{"compound": "gas-phase reaction Mg(vinyl)2 → Mg(vinyl) + vinyl", "method": "PBE0-D3(BJ)", "remark": "not checked against measurements", "BDE at 298 K [kJ mol⁻¹]": 280.5, "ΔS(298 K, 1 bar) for the reaction [J/(mol K)]": 152}
{"compound": "the gas-phase reaction TaHF4 → TaF4 + H", "method": "ωB97M-V//PBE0-D3(BJ)", "remark": "not checked against measurements", "BDE at 298 K [kJ mol⁻¹]": 285.4, "Gibbs free energy of reaction at 298 K and 1 bar [kJ mol⁻¹]": 251, "Gibbs free energy of reaction at 500 K and 1 bar [kJ mol⁻¹]": 227, "Gibbs free energy of reaction at 700 K and 1 bar [kJ mol⁻¹]": 203}
{"compound": "gas-phase reaction MoH4 → MoH3 + H", "method": "CCSD(T)//PBE0-D3(BJ)", "remark": "not checked against measurements", "BDE at 298 K [kJ mol⁻¹]": 243.9}
{"compound": "the gas-phase reaction Rh(Me-amd)(cod) → Rh(cod) + Me-amd", "system": "Me-amd: N,N'-dimethylacetamidinato, cod: 1,5-cyclooctadiene", "method": "ωB97M-V//PBE0-D3(BJ)", "remark": "not checked against measurements; unsure, as CCSD(T) disagrees", "BDE at 298 K [kJ mol⁻¹]": 370.7, "Gibbs free energy of reaction at 298 K and 1 bar [kJ mol⁻¹]": 310, "Gibbs free energy of reaction at 500 K and 1 bar [kJ mol⁻¹]": 266, "Gibbs free energy of reaction at 700 K and 1 bar [kJ mol⁻¹]": 222}
{"compound": "gas-phase reaction HfCl4(PH3) → HfCl4 + PH3", "method": "r²SCAN-D4//PBE0-D3(BJ)", "remark": "not checked against measurements", "BDE at 298 K [kJ mol⁻¹]": 38.9}
{"compound": "gas-phase reaction WO(OtBu)4 → WO(OtBu)3 + OtBu", "method": "ωB97M-V//PBE0-D3(BJ)", "remark": "not checked against measurements", "BDE at 298 K [kJ mol⁻¹]": 342.6, "Gibbs free energy of reaction at 298 K and 1 bar [kJ mol⁻¹]": 273, "Gibbs free energy of reaction at 500 K and 1 bar [kJ mol⁻¹]": 225, "Gibbs free energy of reaction at 700 K and 1 bar [kJ mol⁻¹]": 178}
{"compound": "the gas-phase reaction MoBr2 → MoBr + Br", "method": "ωB97M(2)//PBE0-D3(BJ)", "BDE at 298 K [kJ mol⁻¹]": 326.8}
{"compound": "gas-phase reaction ZrCl → Zr + Cl", "method": "ωB97M-V//PBE0-D3(BJ)", "remark": "not checked against measurements; spin-orbit coupling is treated only roughly; a ground state's spin is unsure", "BDE at 298 K [kJ mol⁻¹]": 454.7, "Gibbs free energy of reaction at 298 K and 1 bar [kJ mol⁻¹]": 427, "Gibbs free energy of reaction at 500 K and 1 bar [kJ mol⁻¹]": 408, "Gibbs free energy of reaction at 700 K and 1 bar [kJ mol⁻¹]": 389}
{"compound": "gas-phase reaction AuMe3(CO) → AuMe3 + CO", "method": "r²SCAN-D4//PBE0-D3(BJ)", "remark": "this method missed its lab check", "BDE at 298 K [kJ mol⁻¹]": 116.7}
{"compound": "gas-phase reaction BiMe3 → BiMe2 + Me", "method": "r²SCAN-D4//PBE0-D3(BJ)", "remark": "not checked against measurements", "BDE at 298 K [kJ mol⁻¹]": 195.4}
{"compound": "the gas-phase reaction Ti(OtBu)4 → Ti(OtBu)3 + OtBu", "method": "r²SCAN-D4//PBE0-D3(BJ)", "remark": "not checked against measurements", "BDE at 298 K [kJ mol⁻¹]": 414.1}
{"compound": "gas-phase reaction SiMe3(NEt2) → SiMe2(NEt2) + Me", "method": "ωB97M-V//PBE0-D3(BJ)", "BDE at 298 K [kJ mol⁻¹]": 387.9, "Gibbs free energy of reaction at 298 K and 1 bar [kJ mol⁻¹]": 339, "Gibbs free energy of reaction at 500 K and 1 bar [kJ mol⁻¹]": 305, "Gibbs free energy of reaction at 700 K and 1 bar [kJ mol⁻¹]": 271}
{"compound": "gas-phase reaction NiCl2(C2H4) → NiCl2 + C2H4", "method": "r²SCAN-D4//PBE0-D3(BJ)", "remark": "this method missed its lab check", "BDE at 298 K [kJ mol⁻¹]": 66.3}
{"compound": "gas-phase reaction Mo(NtBu)2F2 → Mo(NtBu)2F + F", "method": "ωB97M(2)//PBE0-D3(BJ)", "BDE at 298 K [kJ mol⁻¹]": 528.6}
{"compound": "the gas-phase reaction TaF5(OH2) → TaF5 + H2O", "method": "ωB97M(2)//PBE0-D3(BJ)", "remark": "not checked against measurements", "BDE at 298 K [kJ mol⁻¹]": 89.6}
{"compound": "gas-phase reaction Ag(hfac)(C2H4) → Ag(hfac) + C2H4", "system": "hfac: hexafluoroacetylacetonato", "method": "ωB97M-V//PBE0-D3(BJ)", "remark": "not checked against measurements", "BDE at 298 K [kJ mol⁻¹]": 103.9, "Gibbs free energy of reaction at 298 K and 1 bar [kJ mol⁻¹]": 57, "Gibbs free energy of reaction at 500 K and 1 bar [kJ mol⁻¹]": 23, "Gibbs free energy of reaction at 700 K and 1 bar [kJ mol⁻¹]": -10}
{"compound": "the gas-phase reaction Cd(OtBu)2 → Cd(OtBu) + OtBu", "method": "PBE0-D3(BJ)", "remark": "not checked against measurements", "BDE at 298 K [kJ mol⁻¹]": 273.3, "ΔS(298 K, 1 bar) for the reaction [J/(mol K)]": 184}
{"compound": "gas-phase reaction MgCl(hmds) → MgCl + hmds", "system": "hmds: bis(trimethylsilyl)amido", "method": "CCSD(T)//PBE0-D3(BJ)", "remark": "not checked against measurements", "BDE at 298 K [kJ mol⁻¹]": 406.5}
{"compound": "gas-phase reaction CdEt2 → CdEt + Et", "method": "CCSD(T)//PBE0-D3(BJ)", "remark": "the same calculation in ωB97M-V missed its lab check", "BDE at 298 K [kJ mol⁻¹]": 231.8}
{"compound": "gas-phase reaction SiF3Br → SiF3 + Br", "method": "CCSD(T)//PBE0-D3(BJ)", "BDE at 298 K [kJ mol⁻¹]": 414.5}
{"compound": "the gas-phase reaction AlMe3(C2H4) → AlMe3 + C2H4", "method": "ωB97M(2)//PBE0-D3(BJ)", "remark": "this method missed its lab check; a ligand is only loosely held", "BDE at 298 K [kJ mol⁻¹]": 29.6}
{"compound": "gas-phase reaction InMe3(NCMe) → InMe3 + MeCN", "system": "NCMe: acetonitrile", "method": "PBE0-D3(BJ)", "remark": "this method missed its lab check", "BDE at 298 K [kJ mol⁻¹]": 39.5, "ΔS(298 K, 1 bar) for the reaction [J/(mol K)]": 128}
{"compound": "gas-phase reaction WCp(CO)2(NO) → WCp(CO)2 + NO", "method": "r²SCAN-D4//PBE0-D3(BJ)", "remark": "not checked against measurements; a ground state's spin is unsure", "BDE at 298 K [kJ mol⁻¹]": 426.6}
{"compound": "gas-phase reaction TiCl2(OH)2 → TiCl(OH)2 + Cl", "method": "ωB97M(2)//PBE0-D3(BJ)", "BDE at 298 K [kJ mol⁻¹]": 392.3}